According to transition-state theory on r2SCAN+rVV10, (cyclopentadienyl)tris(dimethylamido)hafnium adsorbed on a full inhibitor layer of 2,2,6,6-tetramethyl-3,5-heptanedione (enol) (bound by Hthd + NH2* → C11H19O2* + NH3; 1.7 per nm²), less one molecule per cell, on amorphous Si3N4 with 4.3 NH2 and 4.3 NH per nm² (1.16 nm² cell, gas at 10 Pa) (remark: not checked against measurements; one patch of a glass that a learned potential made; the reference layer relaxed to a lower form; the slab has a lower form; with estimated vibrations) has a log10 of the equilibrium fractional coverage of the molecular (non-dissociated) precursor state at 250 °C, ignoring its reactions of -7.1.